Simulation summary

SiO₂ on Si₀.₇₅Ge₀.₂₅(001) biaxially strained to the Si lattice constant, Si atom (bonded to 4 Si at 2.34 to 2.62 Å; 2.1 Å from the defect's centre; 3.4 Å into the Si0.75Ge0.25 from the interface) at a Ge vacancy (charge -1; spin moment 1 μB; 2.1 Å into the Si0.75Ge0.25 from the interface) in a stack; HSE06 (remark: one small model of the interface; the alloy is an ordered stand-in); ground-state intrinsic atomic orbital (IAO) charge on the silicon atom -0.12 e